Ta_Si at the (011) twin boundary in C54 TiSi2, areal solute density 1/1.13 nm⁻², indices referred to a cell with a < b < c
functional: DFT (PBEsol)
remark: not checked against measurements
solute binding energy at the most stable site relative to a substitutional site in bulk TiSi2, negative if bound: -0.12 eV